## Ga7Te10 in R32, rhombohedral, -1.2% uniaxial strain along [1-100]
MACE-MPA-0 (machine-learned potential) results
E_strained − E_unstrained: 0.471 meV/atom
σ (uniaxial, tension positive): -0.376 GPa

## NiIn2S4 in Fd-3m, -1.5% uniaxial strain along [111]
SevenNet-0 (machine-learned potential) results
E_strained − E_unstrained: 1.220 meV/atom
σ (uniaxial, tension positive): -1.234 GPa

## delta3-MoN, +2.25% uniaxial strain along [0001]
PET-MAD-S 1.6 (machine-learned potential) results
E_strained − E_unstrained: 6.079 meV/atom
σ (uniaxial, tension positive): 8.969 GPa

## AuCuSn2 in P-3m1, -3.6% uniaxial strain along [0001], other dimensions held
PET-OMAD-S (machine-learned potential) results
E_strained − E_unstrained: 13.87 meV/atom
σ (uniaxial, tension positive): -6.677 GPa

## ordered Si0.875Ge0.125 in P-43m, cubic, -1.2% biaxial strain in the (001) plane
PET-MAD-S 1.6 (machine-learned potential) results
E_strained − E_unstrained: 2.639 meV/atom
average in-plane stress (tensile positive): -1.781 GPa

## K2Si4O9 in P-1, -1.6% uniaxial strain along [100]
MACE-MPA-0 (machine-learned potential) results
E_strained − E_unstrained: 0.770 meV/atom
σ (uniaxial, tension positive): -0.944 GPa

## ordered Sc0.75In0.25N in R-3m, rhombohedral, +2.4% uniaxial strain along [0001]
PET-OMat-S (machine-learned potential) results
E_strained − E_unstrained: 7.021 meV/atom
σ (uniaxial, tension positive): 7.964 GPa

## ordered Hf0.5Zr0.5As2 in Pmn21, orthorhombic, +3% biaxial strain in the (100) plane, other dimensions held
MACE-MPA-0 (machine-learned potential) results
E_strained − E_unstrained: 23.73 meV/atom
average in-plane stress (tensile positive): 6.200 GPa

## ordered Sn0.5GeSi1.5N4 in Pm, monoclinic, -2% uniaxial strain along [010]
PET-OMat-S (machine-learned potential) results
E_strained − E_unstrained: 5.640 meV/atom
σ (uniaxial, tension positive): -7.580 GPa

## Na2LiCo3O6 in C2/m, monoclinic, +3% biaxial strain in the (001) plane
PET-OMat-S (machine-learned potential) results
E_strained − E_unstrained: 11.34 meV/atom
average in-plane stress (tensile positive): 6.399 GPa

## trigonal Cs3Sb2Br9 in P-3m1, +1% uniaxial strain along [1-100]
MACE-MPA-0+D3(BJ) (machine-learned potential) results
E_strained − E_unstrained: 0.187 meV/atom
σ (uniaxial, tension positive): 0.164 GPa

## PbTeO3 in P21/m, +2% uniaxial strain along [010], other dimensions held
SevenNet-0 (machine-learned potential) results
E_strained − E_unstrained: 1.770 meV/atom
σ (uniaxial, tension positive): 1.535 GPa

## ordered Ga0.75Al0.25As in Cm, monoclinic, -4.5% biaxial strain in the (010) plane, other dimensions held
LDA results
remark: doubtful
E_strained − E_unstrained: 57.58 meV/atom

## K6Si2O7 in P21/c, +4.5% biaxial strain in the (100) plane, other dimensions held
GGA-PBE results
E_strained − E_unstrained: 18.35 meV/atom
average in-plane stress (tensile positive): 3.514 GPa

## Ti7V in P-6m2, +2% biaxial strain in the (0001) plane
MACE-MPA-0 (machine-learned potential) results
E_strained − E_unstrained: 9.022 meV/atom
average in-plane stress (tensile positive): 4.244 GPa

## IrPtSi2 in Pmn21, orthorhombic, -2.25% uniaxial strain along [010], other dimensions held
PET-OMat-S (machine-learned potential) results
E_strained − E_unstrained: 10.87 meV/atom
σ (uniaxial, tension positive): -10.58 GPa

## cubic perovskite CsCdF3 in Pm-3m, cubic, -0.8% biaxial strain in the (001) plane
GGA-PBEsol results
E_strained − E_unstrained: 0.357 meV/atom
average in-plane stress (tensile positive): -1.141 GPa

## Pt3Te2, sheet, +2% biaxial strain in its plane
PET-OMat-S (machine-learned potential) results
E_strained − E_unstrained: 12.07 meV/atom
mean in-plane 2D stress (positive = tensile): 3.645 N/m

## HfTiO4 in C2/m, -1.2% biaxial strain in the (001) plane
MACE-MPA-0 (machine-learned potential) results
E_strained − E_unstrained: 2.825 meV/atom
average in-plane stress (tensile positive): -2.911 GPa

## Na4TiP2O9 in Cmme, orthorhombic, +6.75% shear strain between [010] and [100]
GGA-PBEsol results
E_strained − E_unstrained: 3.405 meV/atom
τ: 1.611 GPa

## wurtzite InN in P63mc, hexagonal, +1.5% uniaxial strain along [1-100], other dimensions held
LAK results
E_strained − E_unstrained: 2.284 meV/atom
σ (uniaxial, tension positive): 3.189 GPa

## ordered PbHf0.5Ti0.5O3 in Pmm2, orthorhombic, -1% biaxial strain in the (001) plane
GGA-PBE results
E_strained − E_unstrained: 1.314 meV/atom
average in-plane stress (tensile positive): -1.414 GPa

## ordered Ge1.5Si1.5N4 in Pm, monoclinic, -1.5% biaxial strain in the (100) plane
GGA-PBE results
E_strained − E_unstrained: 6.345 meV/atom
average in-plane stress (tensile positive): -5.819 GPa

## Sr2Hf2SiCl5 in Immm, orthorhombic, +0.5% biaxial strain in the (010) plane
MACE-MPA-0 (machine-learned potential) results
E_strained − E_unstrained: 0.297 meV/atom
average in-plane stress (tensile positive): 0.387 GPa